First-principles data

compound	space group	case	method	remark	result
B1 magnesia	-	magnesium-site vanadium, global-minimum configuration found for each charge state	DD-r²SCAN	not checked against measurements	Ω_rel at q = 0 2.2 Å3
an O vacancy near the interface of amorphous La2O3 on amorphous SiO2	-	3.1 Å into the amorphous La2O3 from interface 1, total charge 0, reaction: the O vacancy + H2 → 2 H on its cations	DFT (r2SCAN)	one path at one site in one model; a lower spin state wasn't relaxed; no saddle lies above both ends; only H's modes are counted; not checked against measurements	vibrational zero-point term in the forward activation barrier for ¹H -0.034 eV; change in forward barrier height due to zero-point energy, deuterated -0.024 eV; change in reverse barrier height due to zero-point energy, H case 0.094 eV; zero-point energy correction to the reverse barrier for deuterium 0.066 eV; ZPE correction to the reaction energy (H) -0.127 eV; ΔE_ZPE (reaction, D) -0.090 eV
additional vanadium atom in the amorphous Si₃N₄ matrix	-	cell average, taking the minimum-energy configuration from each cell	PBEsol on r²SCAN geometries	not checked against measurements; a learned potential made the glass; the guest binds to a flaw of the glass in some cells	ε(+3/+2) − Ev 0.52 eV; ε(+2/0) − Ev 1.28 eV
conversion of surface-bound cyclo[CCHCH(O)CHCH] to cyclo[CCCHCH(O)CH] by O adatoms, with OH* as co-product, on Rh(100)	-	-	optB88-vdW//rev-vdW-DF2	the same calculation in rev-vdW-DF2 missed its lab check	reaction barrier referenced to the separately adsorbed reactants 1.22 eV
Ga monomer on Fe(100)	-	-	transition-state theory on r²SCAN+rVV10 with RPBE's prefactor	this method missed its lab check on barriers; the prefactor is assumed, and may be tenfold off	exchange frequency per pathway with a surface atom at 25 °C 1.3e-05 s⁻¹; exchange frequency per pathway with a surface atom at 100 °C 0.045 s⁻¹; exchange frequency per pathway with a surface atom at 250 °C 460 s⁻¹; exchange frequency per pathway with a surface atom at 400 °C 77000 s⁻¹
the reactant complex of the gas-phase silylation SnCl2 + SiH2Cl2 → Sn(SiHCl2)Cl + HCl	-	singlet	ωB97X-D3(BJ)	-	Sn-Cl bond length (bond that breaks during the reaction) 2.36 angstrom; MBO(Sn–Cl) for the bond broken during the reaction 0.98; H-Si bond length (bond that breaks during the reaction) 1.47 angstrom; MBO(H–Si) for the bond broken during the reaction 0.95; Sn–Si distance (bond formed in the reaction) 3.94 angstrom; Mayer bond order of the new Sn–Si bond made by the reaction 0.00
the gas-phase protolysis Sn(OH)Cl3 + H2O → Sn(OH)2Cl2 + HCl	-	-	transition-state theory with Eckart tunneling on ωB97M-V//ωB97X-D3(BJ)	this method missed its lab check on rates	log10 k at 100 °C (high-pressure limit, k in cm³ molecule⁻¹ s⁻¹) -21.3; log10 k at 200 °C (high-pressure limit, k in cm³ molecule⁻¹ s⁻¹) -19.7; log10 k at 300 °C (high-pressure limit, k in cm³ molecule⁻¹ s⁻¹) -18.7; log10 k at 400 °C (high-pressure limit, k in cm³ molecule⁻¹ s⁻¹) -17.9
aqueous oxidation of the Si-Si bond of Si(SiH₃)₂F-SiH₃ (a silicon cluster model) by H₂O₂ with F⁻	-	stepwise oxidation by 1 molar preassociated etchant with 3 added explicit waters	LC-ωPBE-D3(BJ)/SMD//B3LYP-D4	this method missed its lab check	effective activation Gibbs energy at 25 °C (maximum rise above the lowest preceding minimum, reactants included) 66.0 kJ mol⁻¹; per-bond log10 TST rate (rate in s⁻¹) for 1 M preassociated etchant at T = 25 °C 1.2
C-doped BP (F-43m, 6.25% of P sites substituted, 2.7×10²¹ cm⁻³)	-	without spin-orbit coupling, periodic arrangement of neutral dopant atoms, undoped bulk r2SCAN cell dimensions	TASK on r²SCAN geometries	not checked against measurements	shift of the valence band maximum on doping, referenced to the host atomic cores 0.183 eV; remaining spectral weight at the top of the valence band 97 %; C contribution to the valence band maximum 4.2 %; shift of the conduction band minimum on doping, referenced to the host atomic cores 0.199 eV; fraction of spectral weight preserved at the conduction band edge 99 %; C contribution to the conduction band minimum 0.7 %
clean (110) surface of molybdenum	-	Al atom (in C2H6Al; bonded to 2 C, and to 3 Mo of the surface) of the adsorbed product of the step AlHMe2 → AlMe2* + H*, coverage 0.89 × 10¹⁴ cm⁻²	RPBE ΔSCF on r²SCAN+rVV10 geometries	not checked against measurements; the product may have lower forms	core-level Al 2p3/2 binding-energy shift (relative to Al bonded to H and 2 C in gaseous AlHMe2, after adding the adsorbate-free surface's work function) -3.00 eV
Mo₃Si (trimolybdenum silicide)	Pm3̄n	potassium diffusion by exchange with a vacancy, substitutional on the Mo site, paired with V_Mo	DFT (r2SCAN)	-	Bader charge of K in the lowest-energy configuration 0.56 e; magnetic moment of the potassium atom in the minimum-energy configuration 0 μB; relaxation volume Ω_rel of the lowest-energy state 4.2 Å3; shortest K–Si interatomic distance in the most stable configuration 2.72 angstrom; shortest K–Mo interatomic distance in the most stable configuration 2.93 angstrom
orthorhombic antimony(III) selenide	-	oxygen at an interstitial site	hybrid DFT (HSE06)	a lower state may be missing; this method missed its lab check	maximum stable charge state, q_max 2 e; lowest charge state that is stable -2 e
diamond-cubic Ge	Fd-3m	Co on Ge's site, at the measured lattice, charge 0, spin 1/2, about C3v symmetry, nucleus: Co with 4 Ge at 2.35 to 2.38 Å, part of the defect and with the most spin	DD-PBE0 on HSE06 geometries	may be spin-contaminated	spin density integrated over the atom's Voronoi cell 1.420 electrons
gaseous Cu(acac)(NMe3)	-	name: (acetylacetonato)(trimethylamine)copper	binary-encounter-Bethe (BEB) theory on G0W0 levels//ωB97X-D3(BJ)	not checked against measurements	ionization rate constant Kiz for Maxwellian electrons at Te = 2 eV 1.2e-15 m³/s; ionization rate constant Kiz for Maxwellian electrons at Te = 3 eV 7.7e-15 m³/s; ionization rate constant Kiz for Maxwellian electrons at Te = 5 eV 4.4e-14 m³/s; ionization rate constant Kiz for Maxwellian electrons at Te = 10 eV 2.2e-13 m³/s
RuH2(PF3)4 adsorbed on Al-terminated RuAl(100) precovered with 4.3 C2H5 per nm²	-	1.61 nm² cell	optB88-vdW//rev-vdW-DF2	the same calculation in rev-vdW-DF2 missed its lab check on clean surfaces; an adsorbed state may be short-lived; only a state on top of the layer, and a chemisorbed one may have been missed	binding energy to the surface (negative if bound) -0.75 eV
first activated complex formed when an aqueous HF₂⁻ ion breaks the zirconium–oxygen bond of the ZrO₂ model compound Zr(OH)F₂-OZr(OH)₃	-	3 further explicit waters, etchant at 1 mol/L, a path on which the metal first binds the new group; at this point: Zr-F forms and H transfer	B3LYP-D4/C-PCM	-	Zr–O distance to the leaving group 2.167 angstrom; imaginary-mode frequency νi (magnitude) 68 cm-1; Zr···F distance for the bond being formed 3.171 angstrom; angle θ between the incipient bond and the bond to the leaving group (LG) 69 °